OH-functionalized Si(100)-(2×1) with one OH/H pair on each dimer, identically oriented throughout the row, reaction O-H* + SiH3(NiPr2) → O-SiH3* + HNiPr2 (first ligand exchange), 1.18 nm² supercell by transition-state theory on HSE06-D3(BJ)//r²SCAN+rVV10 with a ωB97M-V cluster correction (remark: r2SCAN+rVV10 missed its lab check on barriers) => log10 of the rate constant of crossing the barrier in s⁻¹ (from the adsorbed state, 100 °C) 6.7, log10 of the rate constant of crossing the barrier in s⁻¹ (from the adsorbed state, 200 °C) 7.8, log10 of the rate constant of crossing the barrier in s⁻¹ (from the adsorbed state, 300 °C) 8.6, log10 of the rate constant of crossing the barrier in s⁻¹ (from the adsorbed state, 400 °C) 9.1